Formula; Symmetry; Theory; Result
Ba2AgZn2; Amm2; r2SCAN meta-GGA; "Vzz(Ag) 7.43 ×10²¹ V/m²; EFG asymmetry parameter η at the Ag site 0.05"
Ba2Ru2As2N; C2/m; r2SCAN meta-GGA; "Vzz(N) -1.82 ×10²¹ V/m²; EFG asymmetry parameter η at the N site 0.88; size of the N NMR quadrupolar coupling CQ 0.900 MHz; position of the highest-frequency peak in the nitrogen NQR spectrum 0.874 MHz"
Er2Rh3Si; R-3m; r2SCAN meta-GGA; "Vzz(Rh) 10.7 ×10²¹ V/m²; EFG asymmetry parameter η at the Rh site 0.80; Vzz(Si) -3.02 ×10²¹ V/m²; EFG asymmetry parameter η at the Si site 0.00"
YPt2Al9; I4_1/amd; r2SCAN meta-GGA; "Vzz(Y) -1.27 ×10²¹ V/m²; EFG asymmetry parameter η at the Y site 0.00"
Pt2Sb; Cmc21; r2SCAN meta-GGA; "Vzz(Sb) 2.44 ×10²¹ V/m²; EFG asymmetry parameter η at the Sb site 0.93; size of the Sb NMR quadrupolar coupling CQ 32.1 MHz; position of the highest-frequency peak in the antimony NQR spectrum 8.57 MHz"
BaCoPuSe3; Cmcm; r²SCAN+rVV10; "Vzz(Ba) -2.19 ×10²¹ V/m²; EFG asymmetry parameter η at the Ba site 0.94; size of the Ba NMR quadrupolar coupling CQ 12.5 MHz; position of the highest-frequency peak in the barium NQR spectrum 7.11 MHz; Vzz(Co) -2.34 ×10²¹ V/m²; EFG asymmetry parameter η at the Co site 0.27"
Na2HfSi2O7; P-1; r2SCAN meta-GGA; "Vzz(Hf) -8.82 ×10²¹ V/m²; EFG asymmetry parameter η at the Hf site 0.98; size of the Hf NMR quadrupolar coupling CQ 719 MHz; position of the highest-frequency peak in the hafnium NQR spectrum 138 MHz"
YZr2Al6; P6/mmm; r2SCAN meta-GGA; "Vzz(Y) -7.06 ×10²¹ V/m²; EFG asymmetry parameter η at the Y site 0.00; Vzz(Zr) -7.76 ×10²¹ V/m²; EFG asymmetry parameter η at the Zr site 0.00; size of the Zr NMR quadrupolar coupling CQ 33.0 MHz; position of the highest-frequency peak in the zirconium NQR spectrum 9.90 MHz"